Calculated properties

HSE predicts that TiNb2Al9 in Fmmm, No. 69 has a V/N of 15.7 Å³/atom.